DFT results

Cu2Hg2CdTe5 [R3m, rhombohedral]
functional: LDA
electronic density of states near the Fermi level (within about 0.2 eV): 0.511 states/eV per atom

VSc3O4Br4 [Fmm2, orthorhombic], P = 3 GPa
functional: HSE06+D3(BJ)
remark: without LO-TO splitting
ω_max(Γ): 702 1/cm